Calculated properties

formula, symmetry, case, method, remark, result
orthorhombic ordered Si0.5Ge0.5, Imm2, under biaxial strain of -0.5% in the (001) plane, PET-OMat-S (machine-learned potential), -, mean atomic volume 23.0 Å³/atom
cubic Ga7Mo, Fm-3m, -, DFT (PBE), doubtful: it includes the strain energy of another functional's geometry, formation energy per atom 0.11 eV/atom
La8N4S3Se3, Pm, -, DFT (PBE), -, theoretical direct band gap 1.551 eV
monoclinic NbO10P2Ta, Pm, -, PBEsol+U, -, mh* (harmonic average over directions) 2.708 m_e